tetragonal HfZrAg (I4mm)
functional: DFT-LDA
formation energy: -0.14 eV atom⁻¹

monoclinic Cs2HfCl4Br2 (C2/m), biaxially strained by +1% in the (100) plane
functional: PET-OMAD-S (machine-learned potential)
volume per atom: 32.1 Å^3/atom

rhombohedral Sr3CaPt6Cu2 (R3m)
functional: DFT (PBEsol)
density of states within about 0.4 eV of the Fermi energy: 0.469 states/eV per atom
modulus of rigidity (Hill average): 51.15 GPa
VRH-averaged elastic modulus E: 134.5 GPa
Γ-point frequency of the computational cell's topmost phonon branch: 220.8 1/cm
excess enthalpy over a mechanical mixture of R-3m Ca2Pt3Cu and R-3m Sr2Pt3Cu: 3.998 meV per atom
Voigt-Reuss-Hill Poisson ratio ν_VRH: 0.315

monoclinic InAl2GaO6 (Cm)
functional: DFT-LDA
electron effective mass m*: 0.30 m_0

tetragonal Mg2Cd3ZnSe6 (P-4m2)
functional: optB88-vdW
remark: doubtful: it includes the strain energy of another functional's geometry
formation energy: -0.86 eV atom⁻¹

tetragonal Hg3ZnTe4 (I-42m)
functional: DFT (PBEsol)
minimum optical phonon frequency ω_min at the Γ point (imaginary modes negative): 22.83 1/cm

Pt2SOTe2 (Cm)
functional: HSE12
density of states within about 0.4 eV of the Fermi energy: 0.147 states/eV per atom

trigonal LiIrTe2 (P-3m1), [11-20], [1-100] shear strain component = +2.25%
functional: DFT (PBEsol)
minimum optical phonon frequency ω_min at the Γ point (imaginary modes negative): 145.5 1/cm